DFT results

At the rev-vdW-DF2 level, a 3-layer stack of BN in Ab Bc Ab stacking (anions in capital letters, lowest plane first, electric field D/ε0 applied along the stacking axis, positive bottom to top, atoms not allowed to move) (remark: not checked against measurements) shows a computed E_gap under a -1 V/nm applied field of 4.220 eV, a computed E_gap under a -0.4 V/nm applied field of 4.302 eV, a computed E_gap under a 0 V/nm applied field of 4.345 eV, a computed E_gap under a 0.4 V/nm applied field of 4.302 eV and a computed E_gap under a 1 V/nm applied field of 4.220 eV.
At the DFT-HSE06 level, the In vacancy in monoclinic IGZO (P2/m) (Ga and Zn ordered in rows, charge 0, spin 1/2, on the In site with 6 O at a mean 2.19 Å, about C1 symmetry, nucleus: O with 1 Ga at 1.87 Å and 2 Zn at 1.95 to 1.97 Å, 3.55 Å from the atom with the most spin) (remark: the state is in doubt) shows an oxygen-17 hyperfine interaction tensor eigenvalue closest to zero of -1.06 MHz, an oxygen-17 hyperfine interaction tensor eigenvalue with the middle absolute value of -1.14 MHz, an oxygen-17 hyperfine interaction tensor eigenvalue farthest from zero of -8.09 MHz and a core contribution to the ¹⁷O Fermi contact term of 1.77 MHz.
According to rev-vdW-DF2, the H-transfer step from adsorbed CH3CC to the Ni(111) surface, CH3CC* → CH2CC* + H* (remark: this method missed its lab check) has an activation energy (Ea) relative to the adsorbed reactant state of 0.78 eV.
At the RPBE//rev-vdW-DF2 level, the reaction Ir(EtCp)(cod)* → Ir(cyclo[C(CHCH3)CHCHCHCH])(cod)* + H* on Ir(111) precovered with 5.6 NH per nm² (1.61 nm² cell, cod: 1,5-cyclooctadiene) (remark: the layer has a lower arrangement that the search missed; the layer rearranges into a lower form than its reference; the search may have missed a lower arrangement of the layer; the reactant is unbound in this method, so this means little) shows an activation energy (Ea) relative to the adsorbed reactant state of 1.57 eV.
According to DFT-HSE06, an Ag substitutional in c-silicon (charge 0, spin 1/2, about Cs symmetry, nucleus: Si with 4 Si at 2.35 to 2.36 Å, 6.71 Å from the atom with the most spin, mean of 2 alike) (remark: not the lowest state that a search found; not HSE06's ground state; may be spin-contaminated; sensitive to the k-mesh; rough, as it's sensitive to the k-mesh; the isotropic part lacks core polarization) has a Si-29 contact hyperfine constant of -20.0 MHz and an anisotropic ²⁹Si hyperfine constant b (A∥ = a + 2b) of -4.03 MHz.
At the DFT-r2SCAN level, Zn on the Ti site in C54 titanium disilicide (remark: not checked against measurements) shows an Ω_rel of 1.9 Å³, a strain derivative of the formation energy under tensile biaxial strain in the (001) plane of -1 meV/% and a strain derivative of the defect formation energy under uniaxial tension along [100] of 28 meV/%.
According to optB88-vdW//rev-vdW-DF2, the reaction Ni(CH2CHCH2)Cp(g) + Si2H6(g) → NiSi2(s) + CpH(g) + CH3CHCH2(g) + 2 H2(g) (remark: this method missed its lab check, putting depositions too far uphill) has an electronic energy of reaction of -2.27 eV, a reaction free energy at 200 °C with each gas at 1 bar of -3.31 eV, a reaction free energy at 300 °C with each gas at 1 bar of -3.53 eV and a reaction free energy at 400 °C with each gas at 1 bar of -3.75 eV.
At the transition-state theory on CCSD(T)//PBE0-D3(BJ) with Lindemann falloff level, the gas-phase reaction CH3OH → HCHO + H2 (remark: the same calculation in ωB97M-V missed its lab check on main-group rates) shows a log10 of the pressure-dependent rate constant in s⁻¹ at 300 °C and 100 Pa of N2 of -21.7.
According to rev-vdW-DF2//r2SCAN+rVV10, the reaction Ga* + 3 F* + NMe3(g) → Ga vacancy + GaF3(NMe3)(g) at a top Ga atom (originally bonded to 3 F and 2 O) on fluorinated β-Ga2O3(010) with 11.6 F/nm² (surface unit cell of 1.37 nm²) (remark: not checked against measurements; the surface is metastable, as it has a lower form) has an overall reaction energy, normalized per atom removed of 2.19 eV.
At the RPBE on r2SCAN geometries level, Cu-site Bi at the (111) ESF in cubic copper (Fm-3m) (remark: not checked against measurements) shows an E_seg at the site nearest the fault plane, negative for binding of -0.091 eV.
According to r2SCAN-D4//ωB97X-D3(BJ), the gas-phase dissociative ionization e⁻ + HfMe2 → HfMe + CH3⁺ + 2 e⁻ (remark: not checked against measurements; the spin-orbit correction may lower a closed shell slightly too much) has a thermochemical reaction threshold ΔE(0 K) of 13.16 eV.
According to harmonic transition-state theory on rev-vdW-DF2, the reaction Ta(N(CH3)2)3N* → Ta(N(CH3)2)3* + N* on N-terminated ε-TaN(10-11) (remark: this method missed its lab check on barriers; a lower path, on which other bonds change too, may exist) has a log10(kf/s⁻¹) at 200 °C of -10.2, a log10(kf/s⁻¹) at 300 °C of -6.3, a log10(kf/s⁻¹) at 400 °C of -3.5 and a log10 of the site-normalized backward rate constant in s⁻¹ at unit coverages, 300 °C of 1.1.
According to B2GP-PLYP-D3(BJ)//ωB97X-D3(BJ), the gas-phase ion-pair formation e⁻ + Se(OEt) → Se⁻ + OEt⁺ (rearranged) + e⁻ (remark: not checked against measurements) has a thermochemical reaction threshold ΔE(0 K) of 6.73 eV.
According to DFT-HSE06, CoPtO2 (R-3m) (r2SCAN structure) has a Fermi velocity averaged over the Fermi surface of 14.1 ×10⁵ m/s.
According to rev-vdW-DF2, the band of the Si-H stretch of SiH bonded to three C (one mode per cell) at the reacting site before the step Cl* + H* → HCl(g) (at two neighbouring top atoms (Si-Cl and Si-H)) on otherwise hydrogen-terminated 4H-SiC(0001) surface (1.0 nm² supercell) has a mean internuclear distance r of the bonds taking part in the stretch of 1.499 Å.
At the r2SCAN with semicore states level, an O atom (bonded to 3 In and 1 Zn at 1.96 to 2.36 Å) in amorphous In-Ga-Zn oxide (In:Ga:Zn = 2:2:1) (defect-free, quenched sample 7) (remark: such values missed their lab check; a learned potential made the glass) shows a C_Q(¹⁷O) of -3.18 MHz.
According to r2SCAN+rVV10, a free-standing (011) film of 8 cation layers cut from polar orthorhombic (Pca21) ZrO2 (polar axis c, bare, faces named by its polarization as cut) (remark: not checked against measurements; the film left that phase as it relaxed, and what it became depends on the search) has a surface excess energy per unit area relative to the parent crystal, averaged over both sides of 1.567 J/m^2, an excess energy over the monoclinic bulk crystal (space group P21/c) of 497.2 meV per cation and a ΔE_vac (P+ surface minus P− surface) of 0.00 eV.
At the DFT-PBEsol level, As on the Al site in α-alumina (R-3c) (charge state +2) shows a minimum principal value of the onsite force-constant tensor Φii of the arsenic atom of 34.7 eV/Å², an As self-force constant in the principal direction of intermediate stiffness of 37.7 eV/Å² and an on-site spring constant k_max of arsenic in the direction of greatest stiffness of 37.7 eV/Å².
According to DFT-HSE06, W-doped polar orthorhombic (Pca2_1) Hf0.5Zr0.5O2 with W on 6.25% of the cation sites and compensating vacancies on 3.12% of the cation sites (at zero stress, single quasirandom Zr15Hf14W2O64 supercell without domain walls, tensor axes: 1 long axis, 3 along P (P = 0 in fluorite)) (remark: not checked against measurements) has a stress-form piezoelectric constant (e33) of -1.88 C/m2, a stress-form piezoelectric constant (e31) of -3.21 C/m2, a stress-form piezoelectric constant (e32) of -2.26 C/m2, a stress-form piezoelectric constant (e15) of -0.47 C/m2 and a stress-form piezoelectric constant (e24) of 0.34 C/m2.
According to HSE06 on r2SCAN+rVV10 geometries, (Al_Hf, V_O) defect pair at the 180° domain wall parallel to (100) in the polar orthorhombic Pca2₁ phase of Hf0.5Zr0.5O2 (tetragonal displacement pattern kept, polar layers unshifted, cations ordered on alternate (001) planes, +1 charge state, defect at (x, y, z) = (0, 0, 0) and (0.25, -0.25, -0.25) of the nonpolar parent cell, 3-fold O site, areal defect density 1/(51 Å²) on the wall, which moves with no O leaving its cation tetrahedron) (remark: not checked against measurements; depends on the cell's width) has a domain-wall motion barrier without the defect, for the same wall area of 0.297 eV.
According to DFT-r2SCAN, interfacial Mn in the Rh(111)/Si3N4(0001) coincidence interface (beta polymorph of Si3N4) (areal solute density 1/1.56 nm⁻², commensurate 25:3 surface cells, θ = 30°, ε(Si3N4) = 2%, 2%) (remark: this method missed its lab check; an idealized interface, with no sites tried inside the Si3N4; the host has moments that may be an artifact; includes a transfer of charge that parted faces wouldn't have) has a ΔW_sep per solute atom (Rice-Wang), solute on the Si3N4 fracture surface, negative for embrittlement of 0.28 eV and a shift in the work of separation per unit interface area due to segregation, for cleavage leaving the solute on Si3N4 of 0.03 J/m^2.
At the r2SCAN+rVV10 level, the reaction MoOCl3* + H2 → MoHOCl2* + HCl on amorphous SiO2 with 4.1 OH per nm², carrying the product of O-H* + MoOCl4 → O-MoOCl3* + HCl (1.45 nm² cell) (remark: one patch of a glass that a learned potential made; the slab has a lower form) shows a net Bader charge of the reacting Mo atom at the TS of 2.57 e and a net Bader charge of the reacting Cl atom at the TS of -0.49 e.
At the ωB97M-V/SMD//B3LYP-D4 level, Si-Ge bond breaking by H2O, with assistance from NH3, in the water-solvated SiH2(GeH3)-GeH3 cluster model of SiGe (direct reaction in 1 M etchant without forming an adduct, 3 extra explicit solvent waters) (remark: this method missed its lab check; the change with temperature is unreliable; ωB97M-V's barriers for Ge and SiGe are far above those from measured etch rates) shows a ΔG‡(80 °C, largest rise from reactants or any earlier minimum) of 87.0 kJ/mol and a per-bond log10 TST rate (rate in s⁻¹) for 1 M etchant at T = 80 °C of 0.0.
According to r2SCAN-D4//ωB97X-D3(BJ), the gas-phase dissociative electron attachment e⁻ + TiCl3(acac) → TiCl2(acac) + Cl⁻ (acac: acetylacetonato) (remark: not checked against measurements) has a thermochemical reaction threshold ΔE(0 K) of -0.29 eV.
At the rev-vdW-DF2 level, SiH overlayer on δ-Ni2Si(100) with Ni termination (Miller indices for b < a < c) (1.05 nm² surface supercell) shows a Φ at 1.0 adsorbates per nm² of 4.90 eV, an average Bader charge per adsorbate at a coverage of 1.0 nm⁻² of 0.31 e, a Φ at 7.6 adsorbates per nm² of 4.87 eV, an average Bader charge per adsorbate at a coverage of 7.6 nm⁻² of 0.25 e, a Φ at 9.6 adsorbates per nm² of 4.53 eV and an average Bader charge per adsorbate at a coverage of 9.6 nm⁻² of 0.27 e.
According to DFT-HSE06, interstitial N in β-silicon nitride (charge -2, spin 1/2, about C1 symmetry, nucleus: Si with 5 N at 1.77 to 1.86 Å, 1.79 Å from the atom with the most spin) (remark: this charge is never the stable one; the isotropic part lacks core polarization) has a ²⁹Si HFC Axx (principal value of smallest magnitude) of 35.5 MHz, a median-magnitude eigenvalue of A(²⁹Si) of 44.1 MHz and a largest-magnitude principal component of A(²⁹Si) of 47.4 MHz.
At the PBE0-D3(BJ)//ωB97X-D3(BJ) level, the gas-phase dissociative ionization e⁻ + YH(OMe)2 → YH(OMe) + OCH3⁺ (rearranged) + 2 e⁻ (remark: not checked against measurements) shows a thermochemical reaction threshold ΔE(0 K) of 12.06 eV.
According to r2SCAN+rVV10, the reaction [C2H3N3]* + Mo(CO)6 → [C2H3N3]Mo(CO)5* + CO at a full inhibitor layer of 1,2,4-triazole (bound by triazole → C2H3N3*; 2.6 per nm²) on clean (110) surface of molybdenum (1.54 nm² surface unit cell) (remark: not checked against measurements; from a constrained structure, not a true saddle) has a transition-state energy referenced to the reactants at infinite separation of 0.28 eV and a reaction barrier from the adsorbed state of 0.91 eV.
According to RPBE//rev-vdW-DF2, the reaction RhF3* → RhF2* + F* on Si-terminated MnP-type RhSi(011) (axes b < a < c) (remark: a reactant or product has no intact minimum; further bonds break past the saddle) has an activation energy (Ea) relative to the adsorbed reactant state of 0.01 eV.
According to PBEsol ΔSCF on r2SCAN+rVV10 geometries, a surface Ni atom (bonded to 6 Al and 4 Ni, and to Cl of the adsorbate; 0.2 Å below the adsorbate-free surface's top heavy atom; one of 2 alike) beside reacted SnCl4 (split into Cl3Sn (on Al and Ni) and Cl (on Al and Ni)) on clean (110) surface of NiAl (adsorbed at an areal density of 1.08/nm²) (remark: its lab check passed, but had no case like this; other products may be lower) has a Ni 2p3/2 core-level binding energy relative to EF (calibrated against one experimental peak) of 852.45 eV and a Ni 2p3/2 BE shift from the substrate signal of -0.42 eV.
At the ωB97M-V//ωB97X-D3(BJ) level, the dissociation of HOCO into CO2 and H in the gas phase (parent molecule: hydroxyformyl radical) (remark: not checked against measurements) shows a bond dissociation energy D_0 of -0.04 eV.
According to ωB97X-D3(BJ), gaseous AlH3(CO)⁻ (doublet, anion of: carbonyltrihydridoaluminium) has an Al–H interatomic distance (central atom to ligand) of 1.628 Å, a d(Al–C) of 2.078 Å, a narrowest C–Al–H angle of 104 °, a θ_max(C–Al–H) of 112 °, a smallest hydrogen–aluminum–hydrogen angle of 112 ° and a θ_max(H–Al–H) of 113 °.